Crystal & Symmetry & Method & Remark & Result \\
\hline
La$_2$Ir$_3$Si$_2$ & Cmcm, No. 63 & GGA-PBE & - & E$_{form}$ -0.9 eV per atom \\
Tl$_2$ZrF$_6$ & P$\bar{3}$m1, No. 164 & r²SCAN & - & E$_{form}$ -3.1 eV per atom \\
Ho$_2$Ir$_7$ & R$\bar{3}$m, No. 166 & GGA-PBE & - & density 17.54 g/cm^3; energy relative to the most stable decomposition products 51 meV atom⁻¹; density of states at the Fermi energy 0.89 per eV per atom \\
PrNi$_4$Cd & F$\bar{4}$3m, No. 216 & r²SCAN & 4f moments left out & magnetization M 0.1 μB/atom \\
KCeGa$_8$ & P4/mmm, No. 123 & r²SCAN & - & E$_{form}$ -0.4 eV per atom \\
palladium(II) diphosphate & P$\bar{3}$1m, No. 162 & r²SCAN & - & maximum atomic magnetic moment μ$_{max}$ 1.34 μ_B; μ_0M_s 0.00 T; energy change from FM to the most stable non-FM ordering -45 meV per magnetic atom \\
CsCuZrSe$_3$ & Cmcm, No. 63 & r²SCAN & - & compression modulus 37 GPa \\
CaMgZr$_2$N$_4$ & R$\bar{3}$m, No. 166 & HSE & - & calculated E$_g$ 1.7 eV \\
VBO$_4$ & I$\bar{4}$, No. 82 & r²SCAN & - & density 2.48 g/cm^3; energy of cohesion 6.16 eV per atom \\
LiCrSnO$_4$ & Imma, No. 74 & r²SCAN & - & volume 11 A^3/atom \\
monazite lanthanum chromate(V) & - & r²SCAN & - & degree of spin polarisation of a current flowing in the best direction 0.0 %; maximum altermagnetic splitting ΔE$_{max}$ 0.00 eV; average altermagnetic (AM) splitting of opposite-spin bands 0.000 eV; energy of the lowest non-altermagnetic order relative to the lowest altermagnetic order -2.3 meV per magnetic atom \\
TiSiP$_2$N$_6$ & C2/c, No. 15 & r²SCAN & - & volume 9 A^3/atom \\
PbLu$_2$O$_4$ & Cmcm, No. 63 & GGA-PBE & - & magnetization M 0.0 μB/atom \\
LaEuO$_2$Se & Cmcm, No. 63 & GGA-PBE & - & E$_{form}$ -2.8 eV per atom \\
Li4BeO3 & C2221 & r²SCAN & - & density 2.29 g/cm^3; energy relative to the most stable decomposition products 146 meV atom⁻¹; energy of cohesion 4.41 eV per atom \\
BaMg$_3$Te$_4$ & Ama2, No. 40 & r2SCAN+rVV10 & - & volume 35 A^3/atom \\